DFT results

ScNi (space group Pm-3m) was studied in LDA, where its DOS within ~0.2 eV of E_F equals 0.643 states/eV per atom and its average v_F equals 5.973 10⁵ m/s.

SnCu (space group P6/mmm) was studied in BEEF-vdW, where its DOS within ~0.2 eV of E_F equals 0.424 states/eV per atom and its relative total energy (P63/mmc phase taken as zero) equals 83.22 meV per atom.

CaZrSb2 (space group R3m) was studied in HSE12, where its DOS within ~0.2 eV of E_F equals 0.188 states/eV per atom and its average v_F equals 5.560 10⁵ m/s.

Bi2S2Te (space group I4/mmm) was studied in LDA, where its DOS within ~0.2 eV of E_F equals 0.292 states/eV per atom.

CaZnGa2Al (space group I-4m2) (+1.5% biaxial strain in the (001) plane) was studied in r²SCAN, where its DOS within ~0.2 eV of E_F equals 0.208 states/eV per atom, its strain energy E_s equals 3.773 meV per atom and its ⟨σ_∥⟩ (tension positive) equals 2.039 GPa.

Er2ScInO (space group P4/mmm) was studied in WC, where its DOS within ~0.2 eV of E_F equals 6.572 states/eV per atom, its DOS spin polarization near E_F equals -94.89 % and its maximum spin magnetic moment on a single atom equals 2.387 μ_B.

LaAuMn2 (space group R3m) was studied in r²SCAN (remark: not the ground state), where its DOS within ~0.2 eV of E_F equals 0.664 states/eV per atom, its average v_F equals 3.052 10⁵ m/s, its DOS spin polarization near E_F equals -29.24 % and its maximum spin magnetic moment on a single atom equals 4.215 μ_B.

GeSiCSn (space group P3m1) (under 15 GPa) was studied in PBEsol, where its DOS within ~0.2 eV of E_F equals 0.073 states/eV per atom.

Within r2SCAN+SOC, B19 MoIr (space group Pmma) is found to have a DOS within ~0.2 eV of E_F of 0.678 states/eV per atom and an average v_F of 5.432 10⁵ m/s.

MgTaPt2 (space group P4/mmm) was studied in MS-B86bl, where its DOS within ~0.2 eV of E_F equals 0.358 states/eV per atom and its average v_F equals 6.820 10⁵ m/s.

Within SOGGA11, CdAgCu (space group I4mm) is found to have a DOS within ~0.2 eV of E_F of 0.296 states/eV per atom and an average v_F of 11.81 10⁵ m/s.

Within PBEsol, Ti3HfCN3 (space group P4/mmm) is found to have a DOS within ~0.2 eV of E_F of 0.372 states/eV per atom, a Hill-averaged shear modulus G_H of 195.8 GPa, a Young's modulus (Voigt–Reuss–Hill average) of 476.9 GPa, an elastic tensor component C11 of 617.5 GPa, an elastic tensor component C12 of 123.1 GPa and an elastic tensor component C13 of 127.0 GPa.

NbMo (space group Cmmm) was studied in PBEsol, where its DOS within ~0.2 eV of E_F equals 0.602 states/eV per atom, its average v_F equals 7.839 10⁵ m/s, its Drude plasma energy ħω_p averaged over directions equals 8.306 eV and its ρ_0λ averaged over transport directions equals 6.329 10⁻¹⁶ Ω m².

Within AM05, Hf4CN3 (space group I4/mmm) is found to have a DOS within ~0.2 eV of E_F of 0.258 states/eV per atom.

Within PBEsol, HfZn3Ga3 (space group R-3m) (on the lattice of VZn3Ga3) is found to have a DOS within ~0.2 eV of E_F of 0.273 states/eV per atom.

Within LDA, Co5Al4Ge (space group P4/mmm) (+1% axial strain in the [001] direction) is found to have a DOS within ~0.2 eV of E_F of 0.616 states/eV per atom, a DOS spin polarization near E_F of 14.23 % and a maximum spin magnetic moment on a single atom of 0.450 μ_B.

Within HSE06, Cu2SnSb (space group R3m) (lattice parameters set to Au2SnSb values) (remark: doubtful: a control may not isolate what it is meant to, or may not be quite as described) is found to have a DOS within ~0.2 eV of E_F of 0.370 states/eV per atom and an average v_F of 7.710 10⁵ m/s.

Within r²SCAN, CrB-type YGe (strained +1.2% in shear between [010] and [100]) is found to have a DOS within ~0.2 eV of E_F of 0.456 states/eV per atom, an average v_F of 4.969 10⁵ m/s, a strain energy E_s of 0.565 meV per atom and a shear stress of 0.659 GPa.

Within HSE06, NbRuIr2 (space group P4/mmm) is found to have a DOS within ~0.2 eV of E_F of 0.427 states/eV per atom and an average v_F of 6.713 10⁵ m/s.

Within HSE06, Sc3Se2S2 (space group C2/m) (biaxially strained by +1% in the (001) plane) is found to have a DOS within ~0.2 eV of E_F of 0.234 states/eV per atom, a strain energy E_s of 2.022 meV per atom and a ⟨σ_∥⟩ (tension positive) of 1.494 GPa.

Within HSE06, Sc3ZrN4 (space group Cmmm) (on the lattice of Sc3TiN4) is found to have a DOS within ~0.2 eV of E_F of 0.112 states/eV per atom.

CePdSb (space group P63/mmc) was studied in PBEsol, where its DOS within ~0.2 eV of E_F equals 2.888 states/eV per atom, its DOS spin polarization near E_F equals 91.16 %, its Hill-averaged shear modulus G_H equals 32.76 GPa, its Young's modulus (Voigt–Reuss–Hill average) equals 87.11 GPa, its elastic tensor component C11 equals 163.9 GPa and its elastic tensor component C12 equals 104.8 GPa.

SrIr2Ge2 (space group I4/mmm) was studied in optPBE-vdW, where its DOS within ~0.2 eV of E_F equals 0.268 states/eV per atom.

Nb3Cu2 (space group I4/mmm) (on the lattice of V3Cu2) was studied in LAK, where its DOS within ~0.2 eV of E_F equals 0.550 states/eV per atom.

Within PBEsol, ordered In0.8Al0.2P0.2Sb0.8 (space group R3m) is found to have a DOS within ~0.2 eV of E_F of 0.041 states/eV per atom.

Within AM05, HfPd5 (space group Cmmm) is found to have a DOS within ~0.2 eV of E_F of 0.447 states/eV per atom.

FeIr7 (space group Fm-3m) (under 10 GPa) was studied in LDA (remark: not the ground state; doubtful), where its DOS within ~0.2 eV of E_F equals 1.099 states/eV per atom.

LaNi (space group R-3m) was studied in LDA, where its DOS within ~0.2 eV of E_F equals 1.184 states/eV per atom and its average v_F equals 2.470 10⁵ m/s.

Lu3FeSb (space group Pm-3m) was studied in optB88-vdW, where its DOS within ~0.2 eV of E_F equals 1.042 states/eV per atom, its Hill-averaged shear modulus G_H equals 26.98 GPa, its Young's modulus (Voigt–Reuss–Hill average) equals 70.87 GPa, its ν_H equals 0.313, its polycrystalline longitudinal elastic wave velocity v_l equals 3.253 km s⁻¹ and its polycrystalline shear wave velocity equals 1.696 km s⁻¹.

Within LDA, La2InSi2 (space group Immm) is found to have a DOS within ~0.2 eV of E_F of 0.617 states/eV per atom.

La2PtCuN (space group P4/mmm) was studied in r²SCAN, where its DOS within ~0.2 eV of E_F equals 0.588 states/eV per atom.

Y2Au3Si (space group R-3m) was studied in r²SCAN, where its DOS within ~0.2 eV of E_F equals 0.522 states/eV per atom, its Drude plasma energy ħω_p averaged over directions equals 4.332 eV, its unscreened plasma energy in the basal plane equals 3.803 eV, its Drude ħω_p (c-axis component) equals 5.232 eV, its ρ_0λ averaged over transport directions equals 15.40 10⁻¹⁶ Ω m² and its resistivity–mean free path product in the basal plane equals 18.69 10⁻¹⁶ Ω m².